| Crystal | Case | Theory | Remark | Onset energy of the oxygen K-edge NEXAFS spectrum at the 0.25 Mb level [eV] | O K-edge XAS centroid (528–548 eV) [eV] | O K-edge XANES peak energy (peak 1 of 3) [eV] | hν at the 2nd of 3 O K-edge absorption maxima [eV] | O K-edge absorption peak energy (3rd of 3 peaks) [eV] |
|---|---|---|---|---|---|---|---|---|
| low-density amorphous structure of InGaZnO4 at 5.24 grams per cubic centimetre | O atom (neighbours Ga at 1.86 Å (which has 3 O), In at 2.12 Å (5 O), In at 2.19 Å (5 O); 3.13 Å from the defect) at an O vacancy (charge 0; the missing O was bonded to 1 In, 1 Ga and 2 Zn; nearest metals Ga at 1.5 Å, In at 1.9 Å, Zn at 2.4 Å, Zn at 2.5 Å and Zn at 3.6 Å), smeared by 1 eV, energy axis anchored to the peak position measured for ZnO | LAK with a full core hole on r2SCAN geometries | such values missed their lab check; a learned potential made the glass | 531.06 | 538.12 | 533.8 | 535.9 | 541.1 |